Computed values

## C (Fd-3m), Ni on a lattice site (NiC), q = +1, 1 unpaired spin, defect density 1e20 cm⁻³, RTA at 300 K without phonon-carrier scattering
HSE06 (partly with r²SCAN force constants) + T-matrix and Boltzmann transport results
remark: the same calculation in r2SCAN missed its lab check on dopants that give free carriers; leaves out scattering by the defect's spin or reorientation; rough, as its spin state depends on the k-points; rough, as a distortion around the defect is nearly unstable
50% accumulation frequency of the lattice thermal conductivity: 17 THz
phonon mean-free-path threshold below which 50% of heat conduction occurs: 74 nm

## 3C-SiC, H-on-C substitution (HC), charge state +1, off-site H (interstitial–vacancy-like), free-carrier scattering neglected, defect concentration 1×10²⁰ cm⁻³, 300 K, RTA
HSE06 (partly with r²SCAN force constants) + T-matrix and Boltzmann transport results
remark: the same calculation in r2SCAN missed its lab check on dopants that give free carriers; the defect's scattering is probably a little low; may not be converged in the phonon mesh; from a small supercell, whose images affect the defect strongly
50% accumulation frequency of the lattice thermal conductivity: 2.0 THz
phonon mean-free-path threshold below which 50% of heat conduction occurs: 2500 nm

## cubic BN, W-on-B substitution (WB), within the relaxation time approximation at 300 K, 1 × 10^20 defects per cm^3, each with charge +1 and 2 unpaired electrons, no scattering by free carriers
HSE06 (partly with r²SCAN force constants) + T-matrix and Boltzmann transport results
remark: the same calculation in r2SCAN missed its lab check on dopants that give free carriers; the defect's scattering is probably a little low; leaves out scattering by the defect's spin or reorientation; from a small supercell, whose images affect the defect strongly
50% accumulation frequency of the lattice thermal conductivity: 12 THz
phonon mean-free-path threshold below which 50% of heat conduction occurs: 89 nm

## α-Al2O3 (R-3c), Ni-on-Al substitution (NiAl), defects of charge +1 at 1×10²⁰ cm⁻³, 300 K, single-mode relaxation time approximation, no scattering by free electrons or holes
PBEsol (partly with r²SCAN force constants) + T-matrix and Boltzmann transport results
remark: the same calculation in r2SCAN missed its lab check on dopants that give free carriers; the defect's scattering is probably a little low
50% accumulation frequency of the lattice thermal conductivity: 4.6 THz
phonon mean-free-path threshold below which 50% of heat conduction occurs: 50 nm

## c-In2O3, Li-on-In substitution (LiIn), In site with C2 symmetry, charge state -2, free-carrier scattering neglected, defect concentration 1 × 10²⁰ cm⁻³, at 300 K, within the RTA
PBEsol (partly with r²SCAN force constants) + T-matrix and Boltzmann transport results
remark: the same calculation in r2SCAN missed its lab check on dopants that give free carriers; the defect's scattering is probably a little low; the change in the bonds probably reaches beyond the atoms calculated; rough, as an atom is too loosely held to be harmonic
50% accumulation frequency of the lattice thermal conductivity: 1.3 THz
phonon mean-free-path threshold below which 50% of heat conduction occurs: 120 nm

## ZnInGaO4 (R3m), Ta on Ga's site, ordered model, charge +2, no free-carrier scattering, 1e20 defects/cm³, 300 K, relaxation-time approximation
PBEsol (partly with r²SCAN force constants) + T-matrix and Boltzmann transport results
remark: the same calculation in r2SCAN missed its lab check on dopants that give free carriers; the defect's scattering is probably a little low; the real, disordered material conducts heat much less well
50% accumulation frequency of the lattice thermal conductivity: 1.3 THz
phonon mean-free-path threshold below which 50% of heat conduction occurs: 220 nm

## MgO (Fm-3m), Fe interstitial (Fe_i), within the relaxation time approximation at 300 K, 1 × 10^20 defects per cm^3, each with charge +2 and 4 unpaired electrons, no scattering by free carriers
HSE06 (partly with r²SCAN force constants) + T-matrix and Boltzmann transport results
remark: the same calculation in r2SCAN missed its lab check on dopants that give free carriers; the defect's scattering is probably a little low; leaves out scattering by the defect's spin or reorientation
50% accumulation frequency of the lattice thermal conductivity: 6.3 THz
phonon mean-free-path threshold below which 50% of heat conduction occurs: 21 nm

## wurtzite GaN, RTA, 300 K
r²SCAN + Boltzmann transport (3- and 4-phonon and isotope scattering) results
10% accumulation frequency of the lattice thermal conductivity: 1.0 THz
50% accumulation frequency of the lattice thermal conductivity: 3.4 THz
90% accumulation frequency of the lattice thermal conductivity: 6.7 THz

## wurtzite AlN (P63mc), V_N, defects of charge +1 at 1×10²⁰ cm⁻³, 300 K, single-mode relaxation time approximation, no scattering by free electrons or holes
r²SCAN + T-matrix and Boltzmann transport results
remark: this method missed its lab check on dopants that give free carriers; the defect's scattering is probably a little low; a lower structure may have been missed; this charge state may not be the stable one
50% accumulation frequency of the lattice thermal conductivity: 3.4 THz
phonon mean-free-path threshold below which 50% of heat conduction occurs: 600 nm

## zinc-blende AlP, V_P, defects of charge +1 at 1×10²⁰ cm⁻³, 300 K, single-mode relaxation time approximation, no scattering by free electrons or holes
PBEsol (partly with r²SCAN force constants) + T-matrix and Boltzmann transport results
remark: the same calculation in r2SCAN missed its lab check on dopants that give free carriers; the defect's scattering is probably a little low; a lower structure may have been missed; this charge state may not be the stable one; rough, as an atom is too loosely held to be harmonic
50% accumulation frequency of the lattice thermal conductivity: 2.7 THz
phonon mean-free-path threshold below which 50% of heat conduction occurs: 48 nm

## zinc-blende GaAs, P interstitial (P_i), defects of charge +1 at 1×10²⁰ cm⁻³, 300 K, single-mode relaxation time approximation, no scattering by free electrons or holes
r²SCAN + T-matrix and Boltzmann transport results
remark: this method missed its lab check on dopants that give free carriers; the defect's scattering is probably a little low
50% accumulation frequency of the lattice thermal conductivity: 2.1 THz
phonon mean-free-path threshold below which 50% of heat conduction occurs: 66 nm

## zinc-blende AlAs (F-43m), Sb on As's site, neutral, 1e20 defects/cm³, 300 K, relaxation-time approximation
HSE06 (partly with r²SCAN force constants) + T-matrix and Boltzmann transport results
remark: the same calculation in r2SCAN missed its lab check
50% accumulation frequency of the lattice thermal conductivity: 1.9 THz
phonon mean-free-path threshold below which 50% of heat conduction occurs: 270 nm

## diamond cubic Si (Fd-3m), Ir on Si's site, neutral, 1 unpaired electron, 1e20 defects/cm³, 300 K, relaxation-time approximation
PBEsol (partly with r²SCAN force constants) + T-matrix and Boltzmann transport results
remark: the same calculation in r2SCAN missed its lab check; leaves out scattering by the defect's spin or reorientation; rough, as its electronic state depends on the k-points
50% accumulation frequency of the lattice thermal conductivity: 3.1 THz
phonon mean-free-path threshold below which 50% of heat conduction occurs: 72 nm

## zinc-blende InP, Si-on-In substitution (SiIn), defects of charge +1 at 1×10²⁰ cm⁻³, 300 K, single-mode relaxation time approximation, no scattering by free electrons or holes
r²SCAN + T-matrix and Boltzmann transport results
remark: this method missed its lab check on dopants that give free carriers; the defect's scattering is probably a little low
50% accumulation frequency of the lattice thermal conductivity: 1.2 THz
phonon mean-free-path threshold below which 50% of heat conduction occurs: 540 nm

## zinc-blende Ge0.5Si0.5, Ca-on-Si substitution (CaSi), 300 K, relaxation time approx., ordered approximant, 1e20 defects/cc, charge state 0, Ca in its relaxed off-site position
HSE06 (partly with r²SCAN force constants) + T-matrix and Boltzmann transport results
remark: the same calculation in r2SCAN missed its lab check; rough, as its electronic state depends on the k-points; the real, disordered material conducts heat much less well; rough, as it relaxed to another structure than r2SCAN's; that move may be an artifact of one k-point; rough, as its distortion may be an artifact of one k-point
50% accumulation frequency of the lattice thermal conductivity: 1.2 THz
phonon mean-free-path threshold below which 50% of heat conduction occurs: 330 nm

## alpha-Ge, Cd on a lattice site (CdGe), defects of charge -2 at 1×10²⁰ cm⁻³, 300 K, single-mode relaxation time approximation, no scattering by free electrons or holes
r²SCAN + T-matrix and Boltzmann transport results
remark: this method missed its lab check on dopants that give free carriers
50% accumulation frequency of the lattice thermal conductivity: 1.1 THz
phonon mean-free-path threshold below which 50% of heat conduction occurs: 610 nm

## alpha-Ga2O3 (R-3c), Al on Ga's site, neutral, 1e20 defects/cm³, 300 K, relaxation-time approximation
PBEsol (partly with r²SCAN force constants) + T-matrix and Boltzmann transport results
remark: the same calculation in r2SCAN missed its lab check
50% accumulation frequency of the lattice thermal conductivity: 2.5 THz
phonon mean-free-path threshold below which 50% of heat conduction occurs: 67 nm

## B4 ZnO, Li interstitial (Li_i), defects of charge +1 at 1×10²⁰ cm⁻³, 300 K, single-mode relaxation time approximation, no scattering by free electrons or holes
r²SCAN + T-matrix and Boltzmann transport results
remark: this method missed its lab check on dopants that give free carriers; the defect's scattering is probably a little low
50% accumulation frequency of the lattice thermal conductivity: 1.9 THz
phonon mean-free-path threshold below which 50% of heat conduction occurs: 140 nm

## zinc-blende BAs, O-on-As substitution (OAs), defect charge -1, 2S = 2, O in a relaxed off-centre position, n_def = 1×10²⁰ cm⁻³, BTE-RTA at 300 K, phonon-carrier scattering not included
r²SCAN + T-matrix and Boltzmann transport results
remark: this method missed its lab check on dopants that give free carriers; leaves out scattering by the defect's spin or reorientation
50% accumulation frequency of the lattice thermal conductivity: 2.1 THz
phonon mean-free-path threshold below which 50% of heat conduction occurs: 500 nm

## zinc-blende InAs, Sn-on-As substitution (SnAs), defects of charge -1 at 1×10²⁰ cm⁻³, 300 K, single-mode relaxation time approximation, no scattering by free electrons or holes
HSE06 (partly with r²SCAN force constants) + T-matrix and Boltzmann transport results
remark: the same calculation in r2SCAN missed its lab check on dopants that give free carriers; the defect's scattering is probably a little low
50% accumulation frequency of the lattice thermal conductivity: 1.0 THz
phonon mean-free-path threshold below which 50% of heat conduction occurs: 450 nm

## baddeleyite-type HfO2, W-on-Hf substitution (WHf), defects of charge +2 at 1×10²⁰ cm⁻³, 300 K, single-mode relaxation time approximation, no scattering by free electrons or holes
HSE06 (partly with r²SCAN force constants) + T-matrix and Boltzmann transport results
remark: the same calculation in r2SCAN missed its lab check on dopants that give free carriers; the defect's scattering is probably a little low; the change in the bonds probably reaches beyond the atoms calculated; the host's anharmonic force constants fit less well than usual
50% accumulation frequency of the lattice thermal conductivity: 2.2 THz
phonon mean-free-path threshold below which 50% of heat conduction occurs: 43 nm

## β-Si3N4 (P63/m), Fe on Si's site, charge -2, 4 unpaired electrons, no free-carrier scattering, 1e20 defects/cm³, 300 K, relaxation-time approximation
PBEsol (partly with r²SCAN force constants) + T-matrix and Boltzmann transport results
remark: the same calculation in r2SCAN missed its lab check on dopants that give free carriers; the defect's scattering is probably a little low; leaves out scattering by the defect's spin or reorientation; may not be converged in the phonon mesh; this method makes the pure crystal's conductivity far too high; sensitive to a small gap between the defect's levels
50% accumulation frequency of the lattice thermal conductivity: 2.6 THz
phonon mean-free-path threshold below which 50% of heat conduction occurs: 270 nm

## zinc-blende ZnSe, Mg-on-Zn substitution (MgZn), neutral defects, 1 × 10²⁰ cm⁻³, 300 K, RTA
r²SCAN + T-matrix and Boltzmann transport results
remark: this method missed its lab check
50% accumulation frequency of the lattice thermal conductivity: 1.4 THz
phonon mean-free-path threshold below which 50% of heat conduction occurs: 110 nm

## tetragonal rutile SnO2, Zr-on-Sn substitution (ZrSn), neutral defects, 1 × 10²⁰ cm⁻³, 300 K, RTA
r²SCAN + T-matrix and Boltzmann transport results
remark: this method missed its lab check
50% accumulation frequency of the lattice thermal conductivity: 3.0 THz
phonon mean-free-path threshold below which 50% of heat conduction occurs: 78 nm